Simulation summary

## Cd3SeTe2 in P3m1, No. 156
Stillinger-Weber (force field) results
volume per atom: 31.8 A^3/atom

## WReTe4 in P21/m, No. 11, external pressure of 6 GPa
PBE+D3(BJ) results
volume per atom: 22.4 A^3/atom

## Hf2Ru5N7 in C2/m, No. 12
PBE results
volume per atom: 10.3 A^3/atom

## PbSO4 in Pmn21, No. 31
SevenNet-0 (machine-learned potential) results
volume per atom: 15.7 A^3/atom

## CoCu in R-3m, -1.5% uniaxial strain along [11-20]
MEAM (force field) results
volume per atom: 11.6 A^3/atom

## SrFeCO2 in P4/mmm, No. 123, under uniaxial strain of -3% in the [001] direction
PW91+U results
volume per atom: 12.2 A^3/atom

## Nb2W3 in Fmmm, No. 69, -1.5% equibiaxial strain in (001)
PBEsol results
volume per atom: 16.0 A^3/atom

## CoAl2 in I4/mmm, No. 139
r²SCAN results
volume per atom: 12.5 A^3/atom

## NbHfS3Te in P3m1, No. 156, external pressure of 0.5 GPa
r²SCAN+D3(BJ) results
volume per atom: 22.4 A^3/atom

## Mg4Zn3O7 in R-3m, No. 166, R-3m configuration, 43% heteroatomic pairs
rigid-ion Morse (force field) results
volume per atom: 9.3 A^3/atom

## KMg7 in P-6m2, No. 187
LDA results
volume per atom: 24.9 A^3/atom

## SrCdF4 in P4/mmm, No. 123
WC results
volume per atom: 14.4 A^3/atom

## MnCoNi6 in P4/mmm, No. 123, +3% equibiaxial strain in (001)
MEAM (force field) results
volume per atom: 11.4 A^3/atom

## TaTi3Zn2Si2 in Cmme, No. 67
PET-MAD-S 1.6 (machine-learned potential) results
volume per atom: 14.9 A^3/atom

## Ga4PAs3 in Pc, No. 7, +1% equibiaxial strain in (010)
GFN1-xTB (tight binding) results
volume per atom: 23.9 A^3/atom

## Ga3NAs2 in P3m1
PBE results
volume per atom: 19.8 A^3/atom